Simulation summary

Ge2Si3C3 [P3m1, No. 156] (strained +1.5% in shear between [11-20] and [1-100]) was studied in PET-OMAD-S (machine-learned potential), where its E(ε) − E(0) equals 0.773 meV per atom and its shear stress component equals 1.291 GPa. Within PBEsol, YTlSSe [P-6m2, No. 187] (uniaxial strain ∥ [0001]: -2.4%) is found to have an E(ε) − E(0) of 3.231 meV per atom and a uniaxial stress (tension positive) of -1.612 GPa. Within Stillinger-Weber (force field), zinc-blende HgSe [F-43m, No. 216] (+2% biaxial strain parallel to (110)) is found to have an E(ε) − E(0) of 5.588 meV per atom and an avg. in-plane stress (+ = tension) of 1.575 GPa. Ba2TcH7 [Cm, No. 8] (strained +6.75% in shear between [001] and [010]) was studied in PET-OMat-S+D3(BJ) (machine-learned potential), where its E(ε) − E(0) equals 1.485 meV per atom and its shear stress component equals 0.419 GPa. CdHg2Zn2Se5 [R3m, No. 160] (+3.6% biaxial strain parallel to (0001)) was studied in MS-PBEl, where its E(ε) − E(0) equals 18.50 meV per atom and its avg. in-plane stress (+ = tension) equals 2.946 GPa. Within PBEsol, MgZn5Te6 [P3m1, No. 156] (-1.6% biaxial strain parallel to (10-10)) is found to have an E(ε) − E(0) of 4.005 meV per atom and an avg. in-plane stress (+ = tension) of -1.411 GPa. Within LDA, BaCaAs2 [P-6m2] (+2% uniaxial strain along [1-100], other dimensions held) is found to have an E(ε) − E(0) of 2.862 meV per atom and a uniaxial stress (tension positive) of 1.547 GPa. Within r2SCAN, SrCaO2 [I4_1/amd, No. 141] (uniaxial strain ∥ [110]: -3%) is found to have an E(ε) − E(0) of 7.330 meV per atom and a uniaxial stress (tension positive) of -5.087 GPa. Within PET-OMAD-S (machine-learned potential), bcc Mo (+1.6% biaxial strain in (110), no Poisson relaxation) is found to have an E(ε) − E(0) of 13.70 meV per atom and an avg. in-plane stress (+ = tension) of 8.582 GPa. wurtzite BN (uniaxial strain ∥ [11-20]: -3%) was studied in r2SCAN, where its E(ε) − E(0) equals 17.24 meV per atom and its uniaxial stress (tension positive) equals -31.41 GPa. TiSiC2 [P-4m2, No. 115] (+2% [001] uniaxial strain, lateral dimensions fixed) was studied in MACE-MPA-0 (machine-learned potential), where its E(ε) − E(0) equals 3.237 meV per atom and its uniaxial stress (tension positive) equals 4.129 GPa. Within GFN1-xTB (tight binding), GaAl3BP5 [R3m, No. 160] (+2% biaxial strain parallel to (0001)) is found to have an E(ε) − E(0) of 7.935 meV per atom and an avg. in-plane stress (+ = tension) of 3.100 GPa. rock-salt CsF (+0.75% biaxial strain parallel to (001)) was studied in PET-MAD-S 1.6 (machine-learned potential), where its E(ε) − E(0) equals 0.533 meV per atom and its avg. in-plane stress (+ = tension) equals 0.402 GPa. Within OFR2, GaAl3N4 [C2/m] (-3% biaxial strain in the (001) plane) is found to have an E(ε) − E(0) of 29.81 meV per atom and an avg. in-plane stress (+ = tension) of -19.44 GPa. Within HSEsol, Si [Ia-3, No. 206] (+1% biaxial strain parallel to (111)) is found to have an E(ε) − E(0) of 2.306 meV per atom and an avg. in-plane stress (+ = tension) of 2.123 GPa. Within mBEEF, MgTe [R3m, No. 160] (+1% biaxial strain parallel to (0001)) is found to have an E(ε) − E(0) of 1.505 meV per atom and an avg. in-plane stress (+ = tension) of 0.714 GPa. Within PET-OMat-S (machine-learned potential), chalcopyrite ZnSiP2 [I-42d] (+1.6% uniaxial strain along [100], other dimensions held) is found to have an E(ε) − E(0) of 2.064 meV per atom and a uniaxial stress (tension positive) of 2.120 GPa. Within PET-OMAD-S+D3(BJ) (machine-learned potential), Ba3Lu4O9 [R32, No. 155] (strained +1.8% in shear between [11-20] and [1-100]) is found to have an E(ε) − E(0) of -0.342 meV per atom and a shear stress component of 0.590 GPa. Within SevenNet-0 (machine-learned potential), K3InI4 [I4/mmm, No. 139] (+3% [100] uniaxial strain, lateral dimensions fixed) is found to have an E(ε) − E(0) of 3.001 meV per atom and a uniaxial stress (tension positive) of 0.649 GPa. AlBN2 [P-4m2, No. 115] (-0.75% biaxial strain parallel to (110)) was studied in BLYP, where its E(ε) − E(0) equals 1.432 meV per atom and its avg. in-plane stress (+ = tension) equals -3.544 GPa. Within r2SCAN, RbBa2TaO5 [Immm, No. 71] (+1.6% biaxial strain in (010), no Poisson relaxation) is found to have an E(ε) − E(0) of 6.653 meV per atom and an avg. in-plane stress (+ = tension) of 3.587 GPa. Within MACE-MPA-0 (machine-learned potential), Bi2O2Te [I4/mmm, No. 139] (+1.6% biaxial strain in (110), no Poisson relaxation) is found to have an E(ε) − E(0) of 6.171 meV per atom and an avg. in-plane stress (+ = tension) of 2.847 GPa. Cd3Zn3S2Te4 [P3m1] (+2.25% shear strain between [1-100] and [0001]) was studied in PET-OMAD-S (machine-learned potential), where its E(ε) − E(0) equals 0.653 meV per atom and its shear stress component equals 0.298 GPa. Within PBEsol, SiC [Imm2, No. 44] (+0.8% biaxial strain parallel to (100)) is found to have an E(ε) − E(0) of 2.270 meV per atom and an avg. in-plane stress (+ = tension) of 4.214 GPa. ZrSHCl [R3m] (-1.2% uniaxial strain along [1-100]) was studied in LDA, where its E(ε) − E(0) equals 1.339 meV per atom and its uniaxial stress (tension positive) equals -2.280 GPa. rutile SnO2 [P4_2/mnm, No. 136] (-1% biaxial strain parallel to (100)) was studied in SevenNet-l3i5 (machine-learned potential), where its E(ε) − E(0) equals 1.904 meV per atom and its avg. in-plane stress (+ = tension) equals -2.423 GPa. Within r2SCAN, karelianite (V2O3) (-2% biaxial strain parallel to (11-20)) (remark: doubtful) is found to have an E(ε) − E(0) of 4.648 meV per atom and an avg. in-plane stress (+ = tension) of -4.786 GPa. Within r2SCAN, MgSn5 [P-62m, No. 189] (uniaxial strain ∥ [0001]: +2.25%) (remark: doubtful) is found to have an E(ε) − E(0) of 2.603 meV per atom. Nb2AsP [Pc, No. 7] (strained +3.6% in shear between [100] and [010]) was studied in r²SCAN+D3(BJ), where its E(ε) − E(0) equals 5.903 meV per atom and its shear stress component equals 3.059 GPa. Within PBEsol, Ga5PAs4 [I-4m2, No. 119] (+1.6% biaxial strain in (001), no Poisson relaxation) is found to have an E(ε) − E(0) of 5.611 meV per atom and an avg. in-plane stress (+ = tension) of 2.450 GPa. Within r2SCAN, Sc2AlN3 [I4/mmm] (+1.5% uniaxial strain along [001]) is found to have an E(ε) − E(0) of 2.264 meV per atom and a uniaxial stress (tension positive) of 4.666 GPa. Mg4ZnO5 [I4/mmm, No. 139] (+2.4% biaxial strain in (001), no Poisson relaxation) was studied in r2SCAN, where its E(ε) − E(0) equals 12.19 meV per atom and its avg. in-plane stress (+ = tension) equals 8.465 GPa.